crystal & symmetry & case & functional & result \\
\hline
PbBr2 & Cmce & +0.5% biaxial strain in the (001) plane & LDA & energy relative to the unstrained cell 0.167 meV/atom; mean in-plane stress, positive in tension 0.155 GPa \\
cubic BaTiO3 & Pm-3m & +1.2% shear strain between [001] and [110] & PBE & energy relative to the unstrained cell 0.684 meV/atom; shear stress 1.424 GPa \\
ordered Mg$_{0.5}$Cd$_{0.5}$Cl$_{2}$ & - & 2D sheet, -2% in-plane uniaxial strain perpendicular to the shortest lattice vector & PET-MAD-S 1.6+D3(BJ) (machine-learned potential) & energy relative to the unstrained cell 1.737 meV/atom; uniaxial stress, positive in tension -0.710 N/m \\
trilithium nitride & No. 191 & +2% (0001) biaxial strain, out-of-plane dimension fixed & MACE-MPA-0 (machine-learned potential) & energy relative to the unstrained cell 4.262 meV/atom; mean in-plane stress, positive in tension 2.916 GPa \\
AgCu$_{5}$Cl$_{6}$ & No. 156 & uniaxial [11$\bar{2}$0] strain of +1.5% & LDA & energy relative to the unstrained cell 0.322 meV/atom; uniaxial stress, positive in tension 0.428 GPa \\
Hf$_{2}$ZrMoN$_{4}$ & No. 156 & shear strain of +1.2% between the [1$\bar{1}$00] and [0001] directions & PET-OMat-S (machine-learned potential) & energy relative to the unstrained cell 0.609 meV/atom; shear stress 1.371 GPa \\
GeSi3 & P-4m2 & -1.5% biaxial strain in the (100) plane & Tersoff (force field) & energy relative to the unstrained cell 5.780 meV/atom; mean in-plane stress, positive in tension -3.055 GPa \\
CdInAlO$_{4}$ & No. 74 & shear strain of +2.25% between the [001] and [100] directions & PBE & energy relative to the unstrained cell 1.590 meV/atom; shear stress 1.762 GPa \\
Al3InAs4 & P-43m & -0.5% uniaxial strain along [110] & r²SCAN & energy relative to the unstrained cell 0.198 meV/atom; uniaxial stress, positive in tension -0.532 GPa \\
SnGe10Si & Pm & +0.75% shear strain between [001] and [010] & PET-OMAD-S (machine-learned potential) & energy relative to the unstrained cell 0.145 meV/atom; shear stress 0.248 GPa \\
Ni & Fm-3m & +2.25% shear strain between [110] and [001] & ADP (force field) & energy relative to the unstrained cell 2.233 meV/atom; shear stress 2.915 GPa \\
chalcopyrite AISe & No. 122 & +2% (001) biaxial strain, out-of-plane dimension fixed & PET-OMat-S (machine-learned potential) & energy relative to the unstrained cell 6.486 meV/atom; mean in-plane stress, positive in tension 1.715 GPa \\